Computed values

Crystal & Symmetry & System & Theory & Ionisation energy [eV] \\
\hline
CdZn3S2Te2 (11-20) & P3m1 & 10.3 Å thick film & HSE06 & 5.84 \\
V3PO7 (11-20) & R3m & 12.0 Å thick film & HISS & 6.71 \\
GdP5 (001) & P2_1/m & 15.5 Å thick film & PBEsol & 4.76 \\
Cd4HgSeTe4 & Imm2 & (100) surface, 9.1 Å film & HSEsol & 5.83 \\
Cu2CdGeSSe3 & Cm & (010) surface, 8.0 Å film & HSE06 & 6.12 \\
InGa2As2Sb (100) & I-4m2 & 6.3 Å thick film & HSE12 & 5.14 \\
YH2Cl & P6/mmm & (11-20) surface, 15.2 Å film & r²SCAN & 4.78 \\
RbIF & - & (101) thin film, thickness: approx. 8 Å, indexing: ordered cell, substitution: Na for outermost Rb & PBEsol & 5.03 \\
SrLaAuSTe2 (010) & Cmcm & 7.2 Å thick film & r²SCAN & 4.22 \\
Pb3Sn2SeTe4 (110) & I4/mmm & 6.3 Å thick film & r²SCAN & 4.23 \\
Sc2InAlN4 & P4mm & (110) surface, 6.7 Å film & r²SCAN & 3.90 \\
Hf2N2Se (11-20) & P6_3/mmc & 3.6 Å thick film & HISS & 6.70 \\
Ag2AlBO4 (100) & I-4 & 12.0 Å thick film & PBEsol & 5.51 \\
K2NaRhF6 (110) & Fm-3m & 11.8 Å thick film & r2SCAN+SOC & 5.28 \\
VPt3S2Se6 & - & 2D form & r2SCAN+D3(BJ) & 5.51 \\
H2PbAlO2F3 & P-1 & (010) surface, 11.6 Å film & PBEsol & 6.81 \\